DFT results

With r²SCAN+rVV10, we obtain for the ligand transfer F* + B(CH3)3 → CH3* + BF(CH3)2, which hands CH3 to a top Al atom (originally bonded to 3 O and 3 F) on fluorinated alpha-Al2O3(0001), 15.3 F/nm² (cell area 1.37 nm²) a zero-point correction to the activation barrier (from the adsorbed state) of -0.03 eV, a zero-point correction to the transition-state energy (relative to the separated reactants) of -0.03 eV and a zero-point correction to the adsorption energy before reaction of 0.01 eV. Calculations on an H atom (neighbours In at 1.86 Å (which has 4 O), In at 2.06 Å (5 O); nearest O at 2.50 and 2.59 Å) at an O vacancy with one H 2.0 Å away (charge -1; as H on metal; the missing O was bonded to 1 In, 1 Ga and 1 Zn; the metals nearest to the vacant site are Zn at 1.6 Å, Ga at 1.7 Å, In at 2.3 Å, Zn at 3.4 Å and In at 3.4 Å) in In-Ga-Zn oxide (amorphous, 5:1:6 metal atomic ratio) with r²SCAN (remark: such values missed their lab check, which had only other elements; a learned potential made the glass; it may ionize in a larger cell; metals trap two of the electrons, and in HSE06 such forms are almost never as stable as charge +1) yield a quadrupole coupling C_Q of ²H of 0.057 MHz and a field-gradient asymmetry η of 0.14. With r²SCAN+rVV10, we obtain for tetragonal Hf0.5Zr0.5O2:Sn (P42/nmc, Sn at 6.25% of cations) (in-plane cell vectors of the polar phase's (111) plane scaled by +2% biaxial strain, own orientation of lowest energy, one special quasi-random Hf15Zr15Sn2O64 cell) (remark: the tetragonal cell is distorted, and is tetragonal only on average) an effective coordination number of O of 3.2 and a mean bond length of O of 2.129 Å. With optB88-vdW on rev-vdW-DF2 geometries, we obtain for an ordered monolayer of the sulfonic acid C18H38O3S (R-SO3H → RSO3* + ½ H2, R = octadecyl) on clean Pt(111) (packing density 3.75 molecules/nm², 1 per supercell) (remark: not checked against measurements) a reaction energy per molecule (from the uncoated surface and the gas, negative if favourable) of -2.63 eV. Calculations on the band of the antisymmetric Hf-Cl stretch of Cl bonded to Hf (mixed with the torsion of OH bonded to Si; one mode per cell) at the reacting site before the step O-HfCl3* + H → O-HfCl2* + HCl (earlier: HfCl4 binds at O-H and loses Cl as HCl) on α-cristobalite SiO2(101) slab bearing 4.9 single silanols (≡Si-OH) per square nanometer of surface (simulation cell of 1.6 nm²) with GGA-PBEsol (remark: not checked against measurements; less sure, as it couples to atoms that were held; rough, from few k-points) yield an infrared intensity (per cell, summed over both in-plane directions) of 23 km/mol. Calculations on an O atom (bonded to 1 W at 1.76 Å and 1 In at 2.25 Å with an angle of 146°; bonded to the added W; 0.6 Å into the bixbyite In2O3 from the interface) at W on In's site with added H (charge +4; at the interface) in a stack of amorphous-Al2O3/bixbyite-In2O3(001) stack with HSE06 ΔSCF (remark: atoms' shifts narrowly missed their lab check; one small model of the interface; includes a wider rearrangement of the stack) yield a core-level O 1s binding-energy shift (relative to the same atom without the defect) of 2.59 eV. With r²SCAN, we obtain for an O atom (bonded to 2 Ga and 1 Zn; 3.53 Å from the defect) at interstitial H (charge -1; as a hydroxyl; nearest metals Zn at 2.3 Å, Ga at 2.4 Å, Zn at 2.9 Å, Ga at 2.9 Å and Ga at 3.1 Å) in amorphous Ga-Zn-O with Ga:Zn = 2:1 (remark: not checked against measurements; a learned potential made the glass; metals trap two of the electrons; includes a lasting rearrangement of the glass; without the cell's charged background, about 0.2 eV higher per unit of positive charge; with the core hole its sign may differ) an initial-state O 1s binding-energy shift (relative to its element's mean in the defect-free film) of 0.54 eV and an initial-state O 1s binding-energy shift (relative to the same atom without the defect) of -0.26 eV. With r²SCAN+rVV10, we obtain for polar orthorhombic HfO2 (space group Pca2_1) with 6.25% of the cations replaced by Y and 6.25% by P (stress-free, Hf28Y2P2O64 SQS supercell, one configuration) a volume per cation site of 33.91 Å³ and a mean polar displacement of the anions from their fluorite sites of 0.214 Å.